Computed values

gaseous Mo(EtCp)2 was studied in PW6B95-D3(BJ)//ωB97X-D3(BJ) (remark: the singlet is spin-contaminated, so the true gap may be twice this), where its energy of the singlet relative to the triplet equals 28.2 kJ/mol. Within r²SCAN-D4//ωB97X-D3(BJ), gaseous RuHCl5 (remark: the singlet is spin-contaminated, so the true gap may be twice this; spin-contaminated; a species has a lower, rearranged form) is found to have an energy of the singlet relative to the triplet of 62.0 kJ/mol. gaseous Mo(N(CH3)2)I3 was studied in ωB97M-V//ωB97X-D3(BJ) (remark: the singlet is spin-contaminated, so the true gap may be twice this), where its energy of the singlet relative to the triplet equals 31.2 kJ/mol. Within r²SCAN-D4//ωB97X-D3(BJ), gaseous Mo(NH2)3Cl is found to have an energy of the singlet relative to the triplet of 30.3 kJ/mol. Within r²SCAN-D4//ωB97X-D3(BJ), gaseous Mo(NH2)Cl3 (remark: the singlet is spin-contaminated, so the true gap may be twice this) is found to have an energy of the singlet relative to the triplet of 35.4 kJ/mol. gaseous Re(CH3O)Cl4 was studied in r²SCAN-D4//ωB97X-D3(BJ) (remark: the singlet is spin-contaminated, so the true gap may be twice this; strong spin-orbit coupling is left out), where its energy of the singlet relative to the triplet equals 33.3 kJ/mol. gaseous Mo(SiBrF2)Br3 was studied in r²SCAN-D4//ωB97X-D3(BJ) (remark: the singlet is spin-contaminated, so the true gap may be twice this), where its energy of the singlet relative to the triplet equals 36.1 kJ/mol. Within PBE0-D3(BJ)//ωB97X-D3(BJ), gaseous Re(SiH3)Cl4 (remark: the singlet is spin-contaminated, so the true gap may be twice this; strong spin-orbit coupling is left out) is found to have an energy of the singlet relative to the triplet of 30.7 kJ/mol. Within r²SCAN-D4//ωB97X-D3(BJ), gaseous Ir(SiClF2)Cl2 (remark: the singlet is spin-contaminated, so the true gap may be twice this; strong spin-orbit coupling is left out) is found to have an energy of the singlet relative to the triplet of 19.7 kJ/mol.